DFT results

LAK on r²SCAN geometries run on Ge-doped InGaZnO4 (R3m, 25% of Ga sites substituted, 3.1×10²¹ cm⁻³), crystal with Ga and Zn in separate layers, periodic array of neutral dopants, at the undoped r2SCAN lattice, no spin-orbit coupling (remark: the same calculation in HSE06 missed its lab check) finished: conduction-electron optical mass m_opt = 0.644 m_e, bare free-carrier plasmon energy = 2.56 eV